When FeSi-type ruthenium monosilicide is calculated with DFT (PBEsol), the unit cell dimension a is 4.690 Å. As measured, it has a = 4.7 Å (cubic, T^4).
We ran DFT (PBEsol) on a substitutional zirconium impurity at the hafnium site (ZrHf) (site 2 of 2) in ordered Hf0.8Ti0.2N (space group I4/mmm, #139) (sublattice concentration 1/20) and found that its DOS within ~0.4 eV of E_F is 0.338 states/eV per atom.
When a (111) film of Au (about 12 Å thick) is calculated with DFT (PBE), the work function φ is 5.44 eV.
When the (100) surface of CsNa2BO3 (space group Pmmn) (5.9 Å film) is calculated with HSE06@PBE, the ionisation energy is 4.11 eV.
When LaYSiGeO7 (space group P1, #1) is calculated with DFT (PBEsol), the bulk modulus B_0 is 117 GPa.
When ordered Sc0.5In0.5N(1 1 0) surface (space group P4/mmm, #123) (9.2 Å thin film) is calculated with DFT (LDA) (remark: doubtful: it includes the strain energy of another functional's geometry), the surface energy is 1.31 J m⁻².
We ran DFT (PBE) on w-aluminium nitride(10-10) surface (8.1 Å thin film) and found that its theoretical band gap is 2.68 eV. Experimentally, bulk AlN (2H, P63mc) has a band gap of 6.2 eV (direct).
When a (111)-oriented slab of In3Sc (approximately 13 Å thick) is calculated with DFT (PBEsol), the work function φ is 4.12 eV.
When a substitutional indium impurity at the mercury site (InHg) (next to 4 Te) in Hg2Cd3Se2Te3 (space group Cm, #8) (sublattice concentration 1/6) is calculated with DFT (r2SCAN), the unit cell dimension a is 7.914 Å, the b is 4.559 Å, the unit-cell parameter c is 18.56 Å, the mean dopant-site bond length (CN = 4) is 2.816 Å and the relative change in mean atomic volume is 0.875 %.
When ordered CoAl0.5Ga0.5 (space group P4/mmm, #123) is calculated with DFT (r2SCAN), the mean atomic volume is 11.4 Å^3/atom.
We ran WC on Au4CaSrO8 (space group I-4, #82) and found that its theoretical band gap is 1.65 eV.
When chalcopyrite copper indium disulfide(1 1 0) surface (9.9 Å thin film) is calculated with hybrid DFT (HSE06), the CBM depth below vacuum is 4.25 eV. In the lab, CuInS2 (chalcopyrite, I-42d) shows an electron affinity of 4.04 eV.
We ran PET-OMat-S (machine-learned potential) on Si2CGe(11-20) surface (space group P3m1, #156) (10.3 Å thin film) and found that its surface energy is 0.18 J m⁻².
When TiGeO4(1 0 0) surface (space group Pmn2_1, #31) (5.8 Å thin film) is calculated with DFT (PBE), the ionisation energy is 7.92 eV.
We ran DFT (r2SCAN) on the (100) surface of InAlP2 (space group Pmn21) (8.0 Å film) and found that its ionisation energy is 5.89 eV.
We ran DFT (LDA) on SnGe2 (space group P-3m1, #164) and found that its DOS within ~0.2 eV of E_F is 0.064 states/eV per atom.